Within DFT-r2SCAN, CuTaS3 in Pnma is found to have a nearest neighbours (Cu–S) of 2.27 Å and a nearest neighbours (Ta–S) of 2.28 Å.
Mg2AlO2(BO3) in Pbam (at 600 K) was studied in DFT-r2SCAN, where its lattice thermal conductivity (a) equals 8.2 W/(m K), its lattice thermal conductivity (b) equals 6.2 W/(m K) and its lattice thermal conductivity (c) equals 14 W/(m K).
Electrons in CaSnS2 in P21/m was studied in HSE06 with spin–orbit coupling, where its Seebeck coefficient at 300 K (doping 1e+18 per cm³) equals -315 μV/K, its Seebeck coefficient at 300 K (doping 1e+19 per cm³) equals -140 μV/K and its Seebeck coefficient at 300 K (doping 1e+20 per cm³) equals -45 μV/K.
Within r2SCAN with spin–orbit coupling, electrons as charge carriers in K2La2Ti3O10 in I4/mmm is found to have a Seebeck coefficient at 900 K (doping 1e+18 per cm³) of -571 μV/K, a Seebeck coefficient at 900 K (doping 1e+19 per cm³) of -373 μV/K, a Seebeck coefficient at 900 K (doping 1e+20 per cm³) of -180 μV/K and a Seebeck coefficient at 900 K (doping 1e+21 per cm³) of -74 μV/K.
Within HSE06 with spin–orbit coupling, mobile holes (h⁺) in melilite-type Ba2MgSi2O7 (remark: The holes are so heavy that they may hop rather than move in bands, which the calculation assumes) is found to have a Seebeck coefficient at 300 K (doping 1e+18 per cm³) of 773 μV/K, a Seebeck coefficient at 300 K (doping 1e+19 per cm³) of 574 μV/K, a Seebeck coefficient at 300 K (doping 1e+20 per cm³) of 376 μV/K and a Seebeck coefficient at 300 K (doping 1e+21 per cm³) of 176 μV/K.
CuAuF4 in P-1 was studied in DFT-r2SCAN, where its mean on site force constant (Cu) equals 228 N/m, its mean on site force constant (Au) equals 238 N/m and its mean on site force constant (F) equals 106 N/m.
Ti2Pd2GaBi in I-42d (at 300 kelvin) was studied in DFT-r2SCAN, where its lattice thermal conductivity equals 8.1 W/(m K), its isotopically pure lattice thermal conductivity equals 8.2 W/(m K), its lattice thermal conductivity in 100 nm grains equals 3.5 W/(m K), its lattice thermal diffusivity equals 4.0 mm²/s, its isochoric heat capacity equals 2.04 MJ/(m³ K) and its heat capacity weighted anharmonic linewidth percent of frequency equals 0.74.
Cu3SbF12 in Im-3m was studied in DFT-r2SCAN (remark: has imaginary modes), where its most imaginary phonon frequency equals -86 cm-1.
Within r2SCAN and r2SCAN+rVV10, Al7Te10 in R32 is found to have a largest Pockels coefficient of 0.86 pm/V, a largest n3r of 15.6 pm/V and a largest n3r over the permittivity along the field of 1.77 pm/V.
PdGaTeO6 in C2/c (at 600 kelvin) was studied in DFT-r2SCAN, where its median free path (heat carriers) equals 23 nm, its median speed (heat carriers) equals 3.2 km/s and its median lifetime (heat carriers) equals 6.6 ps.
Within r2SCAN+U, Y2MgCrO6 in P-1 (remark: has imaginary modes; without LO-TO splitting) is found to have a top optical phonon of 730 cm-1.
Electrons as charge carriers in Ga2Te2S in Imm2 was studied in r2SCAN with spin–orbit coupling, where its Seebeck coefficient at 600 K (doping 1e+18 per cm³) equals -565 μV/K, its Seebeck coefficient at 600 K (doping 1e+19 per cm³) equals -370 μV/K, its Seebeck coefficient at 600 K (doping 1e+20 per cm³) equals -200 μV/K and its Seebeck coefficient at 600 K (doping 1e+21 per cm³) equals -98 μV/K.